DFT results

rev-vdW-DF2 gives Ir(cyclo[CCH2CH2CHCHCH2CH2CH])(EtC5H4) on Ir(100) (remark: this method missed its lab check; an adsorbate's ring lies on the surface, and has nearly left its metal) a formation energy E_f with respect to solid iridium and gaseous CH4 and H2 of 10.73 eV.